Relaxed structures from a DFT study of the reaction O-H* + SiCl4 → O-SiCl3* + HCl (first ligand exchange) on chlorinated α-Al2O3(0001), with 5.1 terminal Cl and 5.1 bridging OH per nm²

They can include metastable forms, forms that only their symmetry keeps from distorting, and reference structures, such as a clean host or a free molecule. Many lattices were held, and may come from another functional. Learned potentials proposed many of the starting structures, and made any amorphous part.

A slab (56 Al, 18 Cl, 14 H, 84 O and 1 Si atoms), relaxed in r2SCAN+rVV10 with the first 49 atoms held:
173
Lattice="12.5758 0 0 -6.2879 10.891 0 0 0 30" pbc="T T F"
Cl 7.958 1.451 6
Cl 3.473 2.996 6
Cl -1.035 4.543 6
Cl 7.07 6.114 6
Cl 2.557 7.667 6
Cl -1.926 9.218 6
Cl 6.163 10.778 6
H 1.761 1.189 7.833
H 9.84 2.75 7.829
H 5.354 4.301 7.833
H 0.86 5.86 7.831
H -3.632 7.416 7.831
H 4.453 8.972 7.831
H -0.038 10.528 7.832
Al 7.937 1.525 8.087
Al 3.446 3.079 8.087
Al -1.046 4.635 8.087
Al 7.04 6.192 8.087
Al 2.547 7.748 8.087
Al -1.944 9.303 8.087
Al 6.141 10.86 8.087
O 1.212 1.088 8.631
O 9.296 2.645 8.631
O 4.805 4.2 8.631
O 0.312 5.756 8.629
O -4.177 7.312 8.631
O 3.905 8.868 8.629
O -0.585 10.424 8.63
O 10.987 0.624 8.8
O 3.785 1.535 8.829
O 6.496 2.179 8.801
O -0.706 3.09 8.828
O 2.005 3.735 8.8
O 7.377 4.646 8.828
O -2.487 5.291 8.801
O 2.886 6.202 8.827
O 5.598 6.847 8.8
O -1.605 7.758 8.828
O 1.106 8.403 8.801
O 6.479 9.314 8.828
O -3.385 9.959 8.801
O 1.988 10.87 8.827
Al 5.338 1.126 9.641
Al 0.847 2.682 9.64
Al 8.931 4.238 9.641
Al 4.44 5.794 9.639
Al -0.051 7.349 9.64
Al -4.543 8.906 9.64
Al 3.542 10.462 9.64
Al 2.734 0.52 9.984
Al 10.819 2.076 9.983
Al 6.327 3.632 9.984
Al 1.836 5.187 9.983
Al -2.656 6.744 9.984
Al 5.429 8.299 9.983
Al 0.937 9.855 9.983
O 4.308 0.079 10.877
O 6.745 0.547 10.909
O 9.609 0.964 10.921
O -0.183 1.635 10.877
O 2.253 2.102 10.909
O 5.119 2.52 10.921
O 7.901 3.192 10.877
O 10.338 3.659 10.909
O 0.627 4.076 10.921
O 3.41 4.747 10.877
O 5.846 5.215 10.909
O 8.711 5.632 10.922
O -1.081 6.303 10.877
O 1.355 6.77 10.909
O 4.22 7.188 10.92
O 7.003 7.859 10.877
O -3.137 8.326 10.91
O -0.271 8.743 10.921
O 2.512 9.415 10.877
O 4.948 9.882 10.909
O -4.763 10.299 10.921
Al 12.562 0.004 11.734
Al 8.07 1.56 11.734
Al 3.579 3.115 11.734
Al -0.912 4.672 11.734
Al 7.171 6.228 11.735
Al 2.681 7.783 11.734
Al -1.811 9.338 11.734
Al 5.407 1.031 12.239
Al 0.915 2.586 12.239
Al 8.999 4.143 12.239
Al 4.508 5.698 12.239
Al 0.017 7.254 12.239
Al -4.475 8.81 12.239
Al 3.61 10.366 12.238
O 8.358 0.07 13.052
O 11.223 0.488 13.064
O 1.086 0.955 13.097
O 3.867 1.626 13.052
O 6.732 2.044 13.064
O 9.169 2.511 13.096
O -0.625 3.182 13.051
O 2.241 3.6 13.064
O 4.679 4.067 13.097
O 7.459 4.738 13.054
O -2.251 5.156 13.064
O 0.187 5.623 13.097
O 2.969 6.294 13.052
O 5.833 6.712 13.065
O 8.271 7.178 13.098
O -1.523 7.849 13.052
O 1.343 8.268 13.065
O 3.78 8.735 13.098
O 6.561 9.405 13.052
O -3.149 9.824 13.065
O -0.711 10.29 13.097
Al 2.659 0.514 13.996
Al 10.743 2.07 13.994
Al 6.252 3.626 13.997
Al 1.761 5.181 13.995
Al -2.731 6.737 13.994
Al 5.353 8.294 13.995
Al 0.862 9.849 13.995
Al 8.138 1.465 14.328
Al 3.647 3.021 14.328
Al -0.844 4.577 14.329
Al 7.24 6.133 14.331
Al 2.75 7.689 14.33
Al -1.741 9.244 14.329
Al -6.234 10.8 14.329
O 9.69 1.053 15.147
O 5.199 2.608 15.148
O 0.708 4.163 15.148
O 8.793 5.72 15.149
O -0.189 8.831 15.147
O -4.682 10.387 15.149
O 6.982 0.412 15.174
O 2.491 1.967 15.174
O -2.001 3.524 15.173
O 6.082 5.082 15.179
O 1.593 6.636 15.174
O 4.303 7.276 15.151
O -2.898 8.191 15.174
O 5.184 9.748 15.176
O -0.314 1.501 15.343
O 7.769 3.057 15.342
O 3.278 4.612 15.342
O -1.212 6.168 15.345
O 6.875 7.727 15.348
O 2.383 9.28 15.349
O -2.107 10.835 15.349
Al 5.539 1.064 15.889
Al 1.047 2.617 15.887
Al 9.13 4.173 15.887
Al 4.636 5.73 15.89
Al 0.148 7.286 15.887
Al -4.34 8.843 15.89
Al 3.741 10.401 15.89
H 11.717 1.395 16.145
H 7.227 2.948 16.145
H 2.734 4.505 16.145
H -1.76 6.062 16.145
H 6.322 7.624 16.144
H 1.835 9.171 16.148
H -2.652 10.724 16.151
Cl 5.541 1.154 17.974
Cl 1.029 2.686 17.971
Cl 9.108 4.235 17.97
Cl 4.59 5.791 17.977
Cl 0.134 7.365 17.971
Cl -4.329 8.927 17.975
Cl 3.734 10.49 17.976
Cl 1.123 5.112 20.787
Cl -1.367 2.943 20.851
Cl -2 6.181 20.858
Si -0.73 4.747 21.505
Cl -0.676 4.752 23.525

A slab (56 Al, 18 Cl, 14 H, 84 O and 1 Si atoms), relaxed in r2SCAN+rVV10 with the first 49 atoms held:
173
Lattice="12.5758 0 0 -6.2879 10.891 0 0 0 30" pbc="T T F"
Cl 7.958 1.451 6
Cl 3.473 2.996 6
Cl -1.035 4.543 6
Cl 7.07 6.114 6
Cl 2.557 7.667 6
Cl -1.926 9.218 6
Cl 6.163 10.778 6
H 1.761 1.189 7.833
H 9.84 2.75 7.829
H 5.354 4.301 7.833
H 0.86 5.86 7.831
H -3.632 7.416 7.831
H 4.453 8.972 7.831
H -0.038 10.528 7.832
Al 7.937 1.525 8.087
Al 3.446 3.079 8.087
Al -1.046 4.635 8.087
Al 7.04 6.192 8.087
Al 2.547 7.748 8.087
Al -1.944 9.303 8.087
Al 6.141 10.86 8.087
O 1.212 1.088 8.631
O 9.296 2.645 8.631
O 4.805 4.2 8.631
O 0.312 5.756 8.629
O -4.177 7.312 8.631
O 3.905 8.868 8.629
O -0.585 10.424 8.63
O 10.987 0.624 8.8
O 3.785 1.535 8.829
O 6.496 2.179 8.801
O -0.706 3.09 8.828
O 2.005 3.735 8.8
O 7.377 4.646 8.828
O -2.487 5.291 8.801
O 2.886 6.202 8.827
O 5.598 6.847 8.8
O -1.605 7.758 8.828
O 1.106 8.403 8.801
O 6.479 9.314 8.828
O -3.385 9.959 8.801
O 1.988 10.87 8.827
Al 5.338 1.126 9.641
Al 0.847 2.682 9.64
Al 8.931 4.238 9.641
Al 4.44 5.794 9.639
Al -0.051 7.349 9.64
Al -4.543 8.906 9.64
Al 3.542 10.462 9.64
Al 2.739 0.52 9.986
Al 10.821 2.071 9.981
Al 6.323 3.63 9.981
Al 1.842 5.189 9.989
Al -2.659 6.749 9.978
Al 5.424 8.301 9.982
Al 0.938 9.852 9.987
O 4.313 0.073 10.881
O 6.743 0.539 10.902
O 9.613 0.966 10.915
O -0.179 1.637 10.876
O 2.257 2.109 10.913
O 5.119 2.52 10.91
O 7.904 3.193 10.869
O 10.342 3.666 10.909
O 0.628 4.079 10.928
O 3.405 4.747 10.883
O 5.839 5.212 10.901
O 8.715 5.634 10.925
O -1.082 6.305 10.881
O 1.354 6.762 10.927
O 4.212 7.182 10.92
O 7 7.861 10.865
O -3.132 8.322 10.911
O -0.271 8.735 10.93
O 2.512 9.414 10.873
O 4.949 9.887 10.906
O -4.76 10.302 10.917
Al 12.56 0.005 11.741
Al 8.069 1.554 11.721
Al 3.592 3.115 11.738
Al -0.912 4.681 11.691
Al 7.152 6.229 11.722
Al 2.685 7.791 11.75
Al -1.804 9.337 11.751
Al 5.416 1.008 12.244
Al 0.94 2.578 12.244
Al 8.985 4.141 12.229
Al 4.49 5.698 12.249
Al -4.481 8.832 12.221
Al 3.611 10.364 12.242
Al 0.037 7.255 12.27
O 8.358 0.076 13.042
O 3.874 1.622 13.032
O 6.728 2.038 13.034
O -0.627 3.137 13.047
O 7.459 4.753 13.036
O 6.565 9.414 13.037
O 11.229 0.495 13.074
O 1.095 0.945 13.092
O 9.178 2.518 13.064
O 2.222 3.617 13.098
O 4.677 4.06 13.087
O -2.233 5.168 13.081
O 2.958 6.29 13.09
O 5.824 6.712 13.051
O 8.235 7.192 13.063
O -1.511 7.822 13.077
O 1.352 8.27 13.076
O 3.794 8.724 13.07
O -3.133 9.802 13.055
O -0.691 10.263 13.123
O 0.17 5.617 13.161
Al -2.814 6.777 13.899
Al 2.689 0.49 13.979
Al 10.713 2.055 13.988
Al 6.256 3.617 13.993
Al 5.355 8.297 13.984
Al 1.76 5.225 14.101
Al 0.901 9.839 14.061
Al -0.834 4.468 14.237
Al 8.119 1.473 14.299
Al 3.649 3.021 14.319
Al 7.222 6.128 14.323
Al -6.196 10.806 14.343
Al 2.749 7.707 14.352
Al -1.681 9.208 14.379
O 9.676 1.094 15.116
O 2.487 1.944 15.118
O 5.193 2.601 15.14
O 8.833 5.748 15.118
O -4.641 10.356 15.127
O 6.985 0.432 15.186
O 7.757 3.08 15.195
O -2.016 3.582 15.193
O 0.639 4.181 15.221
O 6.071 5.081 15.155
O 1.562 6.694 15.242
O 4.31 7.278 15.15
O -2.869 8.141 15.168
O -0.148 8.8 15.214
O 5.213 9.749 15.151
O 6.883 7.715 15.316
O 2.462 9.355 15.272
O -2.094 10.82 15.333
O 3.27 4.592 15.38
O -0.259 1.493 15.457
Al 5.54 1.071 15.907
Al 1.112 2.617 15.925
Al 9.085 4.206 15.899
Al 4.638 5.733 15.9
Al -4.323 8.813 15.885
Al 3.797 10.462 15.858
H 7.296 3.015 16.065
H 6.344 7.624 16.125
H -2.636 10.732 16.139
H 2.868 4.334 16.248
H 2.128 9.079 16.21
H 11.784 1.286 16.263
Al 0.415 7.565 16.37
H 0.023 5.167 16.66
O -0.42 6.005 16.935
Cl 8.152 4.02 17.794
Cl 1.936 8.287 17.793
Cl 10.527 0.076 17.857
Cl 1.862 3.014 17.856
Cl -4.602 8.948 17.948
Cl 5.391 1.061 17.985
Cl 4.699 5.786 17.982
Cl -1.203 8.21 18.029
Cl -1.264 3.871 18.402
Si -1.052 5.982 18.627
Cl -2.797 6.233 19.67
Cl 0.54 6.094 19.876

A slab (56 Al, 18 Cl, 14 H, 84 O and 1 Si atoms), relaxed in r2SCAN+rVV10 with the first 49 atoms held:
173
Lattice="12.5758 0 0 -6.2879 10.891 0 0 0 30" pbc="T T F"
Cl 7.958 1.451 6
Cl 3.473 2.996 6
Cl -1.035 4.543 6
Cl 7.07 6.114 6
Cl 2.557 7.667 6
Cl -1.926 9.218 6
Cl 6.163 10.778 6
H 1.761 1.189 7.833
H 9.84 2.75 7.829
H 5.354 4.301 7.833
H 0.86 5.86 7.831
H -3.632 7.416 7.831
H 4.453 8.972 7.831
H -0.038 10.528 7.832
Al 7.937 1.525 8.087
Al 3.446 3.079 8.087
Al -1.046 4.635 8.087
Al 7.04 6.192 8.087
Al 2.547 7.748 8.087
Al -1.944 9.303 8.087
Al 6.141 10.86 8.087
O 1.212 1.088 8.631
O 9.296 2.645 8.631
O 4.805 4.2 8.631
O 0.312 5.756 8.629
O -4.177 7.312 8.631
O 3.905 8.868 8.629
O -0.585 10.424 8.63
O 10.987 0.624 8.8
O 3.785 1.535 8.829
O 6.496 2.179 8.801
O -0.706 3.09 8.828
O 2.005 3.735 8.8
O 7.377 4.646 8.828
O -2.487 5.291 8.801
O 2.886 6.202 8.827
O 5.598 6.847 8.8
O -1.605 7.758 8.828
O 1.106 8.403 8.801
O 6.479 9.314 8.828
O -3.385 9.959 8.801
O 1.988 10.87 8.827
Al 5.338 1.126 9.641
Al 0.847 2.682 9.64
Al 8.931 4.238 9.641
Al 4.44 5.794 9.639
Al -0.051 7.349 9.64
Al -4.543 8.906 9.64
Al 3.542 10.462 9.64
Al 2.739 0.52 9.985
Al 10.821 2.071 9.981
Al 6.323 3.63 9.981
Al 1.842 5.189 9.989
Al -2.659 6.748 9.977
Al 5.424 8.301 9.981
Al 0.938 9.852 9.987
O 4.313 0.073 10.881
O 6.744 0.539 10.903
O 9.614 0.966 10.915
O -0.179 1.637 10.876
O 2.257 2.108 10.913
O 5.119 2.519 10.911
O 7.904 3.193 10.869
O 10.342 3.665 10.909
O 0.628 4.079 10.929
O 3.405 4.747 10.883
O 5.839 5.212 10.902
O 8.715 5.634 10.925
O -1.082 6.305 10.88
O 1.354 6.762 10.927
O 4.213 7.182 10.92
O 7 7.861 10.865
O -3.132 8.322 10.911
O -0.27 8.735 10.93
O 2.512 9.414 10.874
O 4.949 9.887 10.906
O -4.76 10.302 10.917
Al 12.56 0.004 11.741
Al 8.07 1.554 11.722
Al 3.592 3.115 11.738
Al -0.913 4.681 11.691
Al 7.153 6.229 11.722
Al 2.685 7.79 11.75
Al -1.804 9.337 11.75
Al 5.416 1.008 12.244
Al 0.94 2.577 12.244
Al 8.985 4.141 12.23
Al 4.491 5.697 12.249
Al -4.481 8.832 12.22
Al 3.611 10.363 12.243
Al 0.037 7.255 12.269
O 8.359 0.076 13.041
O 3.874 1.621 13.033
O 6.728 2.039 13.036
O -0.627 3.136 13.047
O 7.459 4.752 13.036
O 6.565 9.413 13.038
O 11.229 0.494 13.075
O 1.095 0.945 13.092
O 9.177 2.518 13.064
O 2.222 3.616 13.097
O 4.677 4.059 13.088
O -2.232 5.168 13.078
O 2.959 6.289 13.089
O 5.824 6.711 13.052
O 8.235 7.193 13.062
O -1.511 7.822 13.076
O 1.352 8.269 13.076
O 3.794 8.724 13.07
O -3.133 9.802 13.055
O -0.691 10.263 13.123
O 0.17 5.617 13.161
Al -2.813 6.778 13.896
Al 2.689 0.489 13.979
Al 10.712 2.055 13.988
Al 6.256 3.617 13.995
Al 5.355 8.296 13.985
Al 1.761 5.224 14.101
Al 0.901 9.838 14.061
Al -0.835 4.469 14.237
Al 8.119 1.473 14.3
Al 3.649 3.02 14.319
Al 7.223 6.127 14.323
Al -6.197 10.805 14.343
Al 2.75 7.707 14.352
Al -1.682 9.208 14.378
O 9.677 1.093 15.116
O 2.486 1.943 15.119
O 5.193 2.601 15.142
O 8.836 5.749 15.112
O 4.311 7.278 15.15
O -4.642 10.354 15.128
O 6.984 0.431 15.184
O 7.76 3.078 15.203
O -2.019 3.581 15.19
O 0.639 4.18 15.218
O 6.07 5.08 15.155
O 1.565 6.694 15.242
O -2.87 8.142 15.166
O -0.15 8.8 15.216
O 5.213 9.747 15.152
O 6.885 7.71 15.32
O 2.462 9.356 15.27
O -2.095 10.821 15.333
O 3.269 4.59 15.378
O -0.259 1.492 15.459
Al 5.539 1.069 15.906
Al 1.111 2.617 15.924
Al 9.086 4.212 15.903
Al 4.636 5.732 15.9
Al -4.323 8.811 15.886
Al 3.798 10.461 15.858
H 7.292 3.019 16.068
H 6.345 7.618 16.129
H -2.641 10.734 16.136
H 2.866 4.331 16.246
H 2.121 9.087 16.208
H 11.783 1.286 16.264
Al 0.416 7.562 16.366
H 0.034 5.167 16.643
O -0.414 6.001 16.923
Cl 8.123 4.096 17.788
Cl 1.917 8.309 17.794
Cl 10.526 0.078 17.858
Cl 1.861 3.021 17.854
Cl -4.599 8.948 17.949
Cl 5.401 1.054 17.985
Cl 4.677 5.786 17.982
Cl -1.221 8.182 18.038
Cl -1.289 3.862 18.36
Si -1.047 5.971 18.622
Cl -2.754 6.206 19.735
Cl 0.577 6.047 19.833

A slab (56 Al, 18 Cl, 14 H, 84 O and 1 Si atoms), relaxed in r2SCAN+rVV10 with the first 49 atoms held:
173
Lattice="12.5758 0 0 -6.2879 10.891 0 0 0 30" pbc="T T F"
Cl 7.958 1.451 6
Cl 3.473 2.996 6
Cl -1.035 4.543 6
Cl 7.07 6.114 6
Cl 2.557 7.667 6
Cl -1.926 9.218 6
Cl 6.163 10.778 6
H 1.761 1.189 7.833
H 9.84 2.75 7.829
H 5.354 4.301 7.833
H 0.86 5.86 7.831
H -3.632 7.416 7.831
H 4.453 8.972 7.831
H -0.038 10.528 7.832
Al 7.937 1.525 8.087
Al 3.446 3.079 8.087
Al -1.046 4.635 8.087
Al 7.04 6.192 8.087
Al 2.547 7.748 8.087
Al -1.944 9.303 8.087
Al 6.141 10.86 8.087
O 1.212 1.088 8.631
O 9.296 2.645 8.631
O 4.805 4.2 8.631
O 0.312 5.756 8.629
O -4.177 7.312 8.631
O 3.905 8.868 8.629
O -0.585 10.424 8.63
O 10.987 0.624 8.8
O 3.785 1.535 8.829
O 6.496 2.179 8.801
O -0.706 3.09 8.828
O 2.005 3.735 8.8
O 7.377 4.646 8.828
O -2.487 5.291 8.801
O 2.886 6.202 8.827
O 5.598 6.847 8.8
O -1.605 7.758 8.828
O 1.106 8.403 8.801
O 6.479 9.314 8.828
O -3.385 9.959 8.801
O 1.988 10.87 8.827
Al 5.338 1.126 9.641
Al 0.847 2.682 9.64
Al 8.931 4.238 9.641
Al 4.44 5.794 9.639
Al -0.051 7.349 9.64
Al -4.543 8.906 9.64
Al 3.542 10.462 9.64
Al 2.739 0.52 9.985
Al 10.819 2.07 9.977
Al 6.324 3.633 9.984
Al 1.842 5.189 9.986
Al -2.66 6.747 9.979
Al 5.427 8.298 9.985
Al 0.937 9.855 9.987
O 4.313 0.074 10.884
O 6.742 0.54 10.906
O 9.61 0.958 10.91
O -0.175 1.628 10.863
O 2.261 2.108 10.91
O 5.118 2.52 10.913
O 7.897 3.197 10.868
O 10.336 3.664 10.896
O 0.632 4.084 10.915
O 3.406 4.752 10.885
O 5.841 5.215 10.907
O 8.712 5.637 10.926
O -1.078 6.309 10.875
O 1.357 6.767 10.931
O 4.212 7.181 10.927
O 7.005 7.859 10.872
O -3.128 8.322 10.918
O -0.268 8.737 10.936
O 2.507 9.411 10.879
O 4.946 9.879 10.904
O -4.756 10.299 10.918
Al 12.56 -0.001 11.731
Al 8.068 1.558 11.726
Al 3.594 3.121 11.739
Al -0.914 4.676 11.675
Al 7.155 6.226 11.741
Al 2.684 7.79 11.752
Al -1.803 9.34 11.752
Al 5.415 1.019 12.248
Al 0.945 2.574 12.23
Al 8.988 4.141 12.235
Al -4.475 8.828 12.227
Al 3.601 10.362 12.238
Al 4.496 5.699 12.256
Al 0.034 7.254 12.266
O 8.352 0.072 13.049
O 3.872 1.624 13.041
O 6.722 2.042 13.047
O 9.16 2.492 13.021
O -0.624 3.134 12.986
O -2.226 5.181 13.047
O 6.567 9.41 13.035
O 11.229 0.483 13.057
O 1.096 0.947 13.087
O 2.23 3.613 13.078
O 4.683 4.067 13.096
O 7.469 4.761 13.052
O 2.95 6.29 13.106
O 5.828 6.714 13.064
O 8.245 7.194 13.09
O -1.5 7.83 13.09
O 1.342 8.266 13.106
O 3.785 8.722 13.08
O -3.129 9.807 13.066
O -0.69 10.27 13.133
O 0.172 5.623 13.151
Al 10.697 2.047 13.935
Al -2.794 6.766 13.906
Al 2.683 0.508 13.986
Al 6.276 3.625 14.019
Al 5.358 8.29 13.977
Al 1.745 5.2 14.081
Al 0.898 9.862 14.057
Al -0.836 4.437 14.206
Al 8.12 1.499 14.318
Al 3.647 3.027 14.319
Al -6.199 10.809 14.331
Al 7.271 6.111 14.369
Al 2.746 7.701 14.357
Al -1.69 9.228 14.377
O 10.502 3.521 15.024
O 9.684 1.073 15.096
O 2.477 1.967 15.137
O 5.189 2.624 15.141
O 5.225 9.736 15.147
O -4.645 10.365 15.119
O 6.985 0.439 15.2
O 7.797 3.1 15.215
O 0.639 4.176 15.166
O 6.072 5.098 15.173
O 8.892 5.736 15.153
O 4.306 7.284 15.163
O -2.846 8.145 15.181
O 1.547 6.68 15.285
O -0.166 8.831 15.263
O 2.46 9.35 15.291
O -0.271 1.489 15.419
O 3.252 4.606 15.362
O 6.913 7.712 15.36
O -2.092 10.84 15.351
Al 3.815 10.46 15.843
Al 5.544 1.104 15.909
Al 1.07 2.635 15.917
Al 4.629 5.73 15.897
Al -4.3 8.832 15.872
H 7.334 3.086 16.09
Al 9.23 4.229 16.057
H 6.346 7.625 16.147
H 11.756 1.322 16.218
H 2.824 4.396 16.222
H 2.089 9.166 16.217
H -2.646 10.76 16.151
Al 0.48 7.607 16.338
H -1.069 5.895 17.372
O -0.777 6.917 17.488
Cl -1.566 4.267 17.597
Cl 7.861 4.13 17.777
Cl 10.504 0.017 17.863
Cl 1.577 2.891 17.937
Cl 1.769 8.43 17.871
Cl -4.33 9.088 17.944
Cl 5.369 1.212 17.985
Cl 4.503 5.767 17.982
Si -1.046 7.207 19.165
Cl -1.017 9.177 19.486
Cl -2.843 6.493 19.678
Cl 0.398 6.215 20.151

A slab (56 Al, 18 Cl, 14 H, 84 O and 1 Si atoms), relaxed in r2SCAN+rVV10 with the first 49 atoms held:
173
Lattice="12.5758 0 0 -6.2879 10.891 0 0 0 30" pbc="T T F"
Cl 7.958 1.451 6
Cl 3.473 2.996 6
Cl -1.035 4.543 6
Cl 7.07 6.114 6
Cl 2.557 7.667 6
Cl -1.926 9.218 6
Cl 6.163 10.778 6
H 1.761 1.189 7.833
H 9.84 2.75 7.829
H 5.354 4.301 7.833
H 0.86 5.86 7.831
H -3.632 7.416 7.831
H 4.453 8.972 7.831
H -0.038 10.528 7.832
Al 7.937 1.525 8.087
Al 3.446 3.079 8.087
Al -1.046 4.635 8.087
Al 7.04 6.192 8.087
Al 2.547 7.748 8.087
Al -1.944 9.303 8.087
Al 6.141 10.86 8.087
O 1.212 1.088 8.631
O 9.296 2.645 8.631
O 4.805 4.2 8.631
O 0.312 5.756 8.629
O -4.177 7.312 8.631
O 3.905 8.868 8.629
O -0.585 10.424 8.63
O 10.987 0.624 8.8
O 3.785 1.535 8.829
O 6.496 2.179 8.801
O -0.706 3.09 8.828
O 2.005 3.735 8.8
O 7.377 4.646 8.828
O -2.487 5.291 8.801
O 2.886 6.202 8.827
O 5.598 6.847 8.8
O -1.605 7.758 8.828
O 1.106 8.403 8.801
O 6.479 9.314 8.828
O -3.385 9.959 8.801
O 1.988 10.87 8.827
Al 5.338 1.126 9.641
Al 0.847 2.682 9.64
Al 8.931 4.238 9.641
Al 4.44 5.794 9.639
Al -0.051 7.349 9.64
Al -4.543 8.906 9.64
Al 3.542 10.462 9.64
Al 2.739 0.52 9.986
Al 10.819 2.069 9.978
Al 6.324 3.633 9.984
Al 1.843 5.189 9.986
Al -2.661 6.747 9.979
Al 5.427 8.298 9.985
Al 0.937 9.855 9.988
O 4.312 0.074 10.885
O 6.741 0.539 10.906
O 9.61 0.958 10.91
O -0.174 1.627 10.864
O 2.262 2.108 10.911
O 5.118 2.519 10.913
O 7.897 3.196 10.867
O 10.336 3.664 10.895
O 0.633 4.084 10.914
O 3.406 4.751 10.885
O 5.841 5.214 10.906
O 8.712 5.637 10.925
O -1.078 6.31 10.873
O 1.357 6.768 10.929
O 4.213 7.182 10.925
O 7.005 7.86 10.872
O -3.128 8.323 10.919
O -0.269 8.737 10.936
O 2.508 9.411 10.879
O 4.947 9.88 10.905
O -4.756 10.3 10.92
Al 8.067 1.557 11.725
Al 3.595 3.121 11.742
Al -0.914 4.677 11.671
Al 7.154 6.226 11.74
Al 6.273 10.89 11.734
Al 2.684 7.789 11.751
Al -1.803 9.34 11.753
Al 5.414 1.019 12.249
Al 0.946 2.573 12.231
Al 8.988 4.14 12.234
Al -4.475 8.828 12.228
Al 3.603 10.362 12.239
Al 4.497 5.698 12.256
Al 0.033 7.255 12.265
O 8.352 0.071 13.05
O 3.872 1.625 13.044
O 6.722 2.041 13.047
O 9.159 2.49 13.018
O -0.625 3.133 12.982
O 7.47 4.76 13.05
O -2.227 5.182 13.044
O 6.569 9.411 13.038
O 11.231 0.485 13.059
O 1.096 0.947 13.092
O 2.231 3.614 13.082
O 4.683 4.066 13.096
O 0.171 5.624 13.145
O 2.949 6.289 13.101
O 5.829 6.713 13.06
O 8.247 7.193 13.09
O -1.502 7.829 13.092
O 1.342 8.266 13.105
O 3.786 8.724 13.079
O -3.129 9.806 13.069
O -0.691 10.269 13.134
Al 10.695 2.049 13.93
Al -2.794 6.765 13.91
Al 2.684 0.509 13.99
Al 6.276 3.623 14.017
Al 5.36 8.289 13.979
Al 1.745 5.203 14.08
Al 0.897 9.86 14.059
Al -0.838 4.439 14.198
Al 8.121 1.497 14.317
Al 3.648 3.029 14.325
Al -6.196 10.812 14.339
Al 7.272 6.107 14.366
Al 2.747 7.701 14.353
Al -1.692 9.226 14.378
O 10.502 3.521 15.016
O 9.688 1.074 15.096
O 2.477 1.968 15.142
O 5.192 2.621 15.142
O 5.225 9.739 15.148
O -4.641 10.363 15.127
O 6.987 0.437 15.201
O 7.799 3.097 15.212
O 0.634 4.183 15.158
O 6.072 5.094 15.167
O 8.894 5.732 15.156
O 4.303 7.284 15.155
O -2.848 8.145 15.188
O 1.549 6.679 15.279
O 6.904 7.706 15.346
O -0.169 8.827 15.264
O 2.458 9.349 15.292
O -0.258 1.494 15.44
O 3.259 4.606 15.378
O -2.09 10.841 15.353
Al 3.813 10.458 15.844
Al 5.547 1.103 15.911
Al 1.076 2.654 15.921
Al 4.635 5.736 15.899
Al -4.31 8.822 15.873
H 7.334 3.084 16.086
Al 9.232 4.22 16.056
H 6.355 7.61 16.147
H -2.65 10.764 16.148
H 11.753 1.335 16.228
H 2.827 4.38 16.236
H 2.087 9.163 16.217
Al 0.477 7.597 16.332
H -1.042 5.848 17.36
O -0.773 6.873 17.47
Cl -1.558 4.213 17.601
Cl 7.868 4.109 17.779
Cl 10.484 0.007 17.868
Cl 1.668 3.039 17.906
Cl 1.754 8.423 17.871
Cl -4.437 9.009 17.949
Cl 5.371 1.216 17.987
Cl 4.592 5.862 17.983
Si -1.072 7.185 19.138
Cl -1.087 9.165 19.398
Cl -2.859 6.449 19.649
Cl 0.376 6.246 20.168
